According to PBEsol ΔSCF on r2SCAN geometries, an interstitial silver atom in quartz (SiO2) (P3_221, no. 154) (charge +1, atom: Ag with 6 O at 2.23 to 2.61 Å, part of the defect) (remark: such values missed their lab check, which had only other elements; less sure, as charge may have moved towards the hole) has a core-level Ag 3d binding-energy shift (relative to Ag on Si's site at charge -1) of 0.53 eV.